Formula	Space group	Theory	Result
La3Cr2AmV2O12	P2	r²SCAN+U shifted to the HSE06 gap	computed absorption edge offset above Eg 0.04 eV; lowest photon energy with direct absorption coefficient α_dir ≥ 10 μm⁻¹ 2.02 eV; linear absorption coefficient (direct transitions, 589 nm) 19 per μm; maximum theoretical PV efficiency for a 0.5-micrometer-thick absorber (direct absorption only) 17.4 %
KCrGeSe3	P21/m	r²SCAN+rVV10 shifted to the HSE06 gap	computed absorption edge offset above Eg 0.30 eV; lowest photon energy with direct absorption coefficient α_dir ≥ 10 μm⁻¹ 1.88 eV; linear absorption coefficient (direct transitions, 589 nm) 9.0 per μm; maximum theoretical PV efficiency for a 0.5-micrometer-thick absorber (direct absorption only) 23.9 %
Cu3F8	P21/c	r²SCAN shifted to the HSE06 gap	computed absorption edge offset above Eg 0.04 eV; lowest photon energy with direct absorption coefficient α_dir ≥ 10 μm⁻¹ 2.53 eV; linear absorption coefficient (direct transitions, 589 nm) 0.00 per μm; maximum theoretical PV efficiency for a 0.5-micrometer-thick absorber (direct absorption only) 12.2 %
Fe9P8O32	P-1, #2	r²SCAN+U shifted to the HSE06 gap	computed absorption edge offset above Eg 0.40 eV; lowest photon energy with direct absorption coefficient α_dir ≥ 10 μm⁻¹ 3.12 eV; linear absorption coefficient (direct transitions, 589 nm) 0.77 per μm; maximum theoretical PV efficiency for a 0.5-micrometer-thick absorber (direct absorption only) 15.1 %
PaOTeI	R3m	r²SCAN+rVV10 shifted to the HSE06 gap	computed absorption edge offset above Eg 0.10 eV; lowest photon energy with direct absorption coefficient α_dir ≥ 10 μm⁻¹ 1.26 eV; linear absorption coefficient (direct transitions, 589 nm) 35 per μm; maximum theoretical PV efficiency for a 0.5-micrometer-thick absorber (direct absorption only) 23.7 %
copper nickel tin oxide Cu2NiSnO4	P2/m, #10	r²SCAN+U shifted to the HSE06 gap	computed absorption edge offset above Eg 1.17 eV; lowest photon energy with direct absorption coefficient α_dir ≥ 10 μm⁻¹ 3.92 eV; linear absorption coefficient (direct transitions, 589 nm) 0.00 per μm; maximum theoretical PV efficiency for a 0.5-micrometer-thick absorber (direct absorption only) 3.4 %
lithium thallium oxide LiTlO	Pmmn, #59	r²SCAN+rVV10 shifted to the HSE06 gap	computed absorption edge offset above Eg 0.41 eV; lowest photon energy with direct absorption coefficient α_dir ≥ 10 μm⁻¹ 2.06 eV; maximum theoretical PV efficiency for a 0.5-micrometer-thick absorber (direct absorption only) 20.4 %
cesium calcium mercury chloride Cs3CaHg2Cl9	P-3m1, #164	r²SCAN+rVV10 shifted to the HSE06 gap	computed absorption edge offset above Eg 0.23 eV; lowest photon energy with direct absorption coefficient α_dir ≥ 10 μm⁻¹ 3.85 eV; linear absorption coefficient (direct transitions, 589 nm) 0.00 per μm; maximum theoretical PV efficiency for a 0.5-micrometer-thick absorber (direct absorption only) 8.9 %